[PBEsol+DMFT] orthorhombic In2 Ru1 in Fddd, #70: long-time d-shell moment in the paramagnet (maximum over sites) = 0.000 Bohr magnetons, highest instantaneous on-site magnetic moment of the d electrons = 1.470 Bohr magnetons, mass enhancement factor = 1.175
[PBEsol+DMFT] orthorhombic Fe5 Ni1 Pd1 Pt1 in Amm2, #38: long-time d-shell moment in the paramagnet (maximum over sites) = 2.247 Bohr magnetons, highest instantaneous on-site magnetic moment of the d electrons = 2.609 Bohr magnetons
[PBEsol+DMFT] monoclinic Ca4 Ga1 Ni4 in C2/m, #12: long-time d-shell moment in the paramagnet (maximum over sites) = 0.066 Bohr magnetons, highest instantaneous on-site magnetic moment of the d electrons = 0.938 Bohr magnetons, mass enhancement factor = 1.222
[PBEsol+DMFT] monoclinic Al1 Co2 Ni1 Pt2 in C2/m, #12, +1.5% uniaxial strain along [001]: long-time d-shell moment in the paramagnet (maximum over sites) = 1.027 Bohr magnetons, highest instantaneous on-site magnetic moment of the d electrons = 1.666 Bohr magnetons, mass enhancement factor = 2.399
[PBEsol+DMFT] CoNi5 in C2/m, +1% biaxial strain in the (001) plane: long-time d-shell moment in the paramagnet (maximum over sites) = 1.319 Bohr magnetons, highest instantaneous on-site magnetic moment of the d electrons = 1.769 Bohr magnetons, mass enhancement factor = 2.592
[PBEsol+DMFT] trigonal Co1 H6 K2 Mg1 in P-3m1, #164: long-time d-shell moment in the paramagnet (maximum over sites) = 0.281 Bohr magnetons, highest instantaneous on-site magnetic moment of the d electrons = 1.230 Bohr magnetons, mass enhancement factor = 1.292
[PBEsol+DMFT] tetragonal Al1 Nb1 W2 in P4/mmm, #123, P4/mmm order with 67% unlike pairs: long-time d-shell moment in the paramagnet (maximum over sites) = 0.000 Bohr magnetons, highest instantaneous on-site magnetic moment of the d electrons = 1.665 Bohr magnetons, mass enhancement factor = 1.010
[PBEsol+DMFT] tetragonal Ag1 Co15 Sn4 in P4/mmm, #123: long-time d-shell moment in the paramagnet (maximum over sites) = 1.314 Bohr magnetons, highest instantaneous on-site magnetic moment of the d electrons = 1.744 Bohr magnetons, mass enhancement factor = 2.864